Simulation summary

## α-cristobalite SiO2(101) slab with 4.9 single Si–OH groups per square nanometer of surface, reaction Ta-O-H* + SiH(NMe2)3 → Ta-O-SiH(NMe2)2* + HNMe2 (next cycle's ligand exchange; following O-H* + TaCl5 → O-TaCl4* + HCl and then O-TaCl4* + H2O → O-TaCl3(OH)* + HCl and then O-TaCl3(OH)* + H2O → O-TaCl2(OH)2* + HCl and then O-TaCl2(OH)2* + H2O → O-TaCl(OH)3* + HCl and then O-TaCl(OH)3* + H2O → O-Ta(OH)4* + HCl; the grafted Ta is bonded to one O and one OH of the surface), slab area 1.63 nm² per cell
r2SCAN+rVV10 results
calculated thin-slab band gap including surface states before the reaction: 5.74 eV
calculated energy gap of the reacted thin slab including surface states once any gaseous product has left: 3.52 eV